When the Ga_As-B_Ga complex in cubic gallium arsenide (charge +1, spin 1/2, about Cs symmetry, nucleus: As with 1 B at 2.14 Å and 3 Ga at 2.47 to 2.49 Å, 3.47 Å from the atom with the most spin, mean of 2 alike) is calculated with DD-PBE0 on HSE06 geometries (remark: probably depends on the cell's size), the ⁷⁵As NQCC is 21.8 MHz and the net unpaired spin inside the atomic Voronoi polyhedron is 0.010 electrons.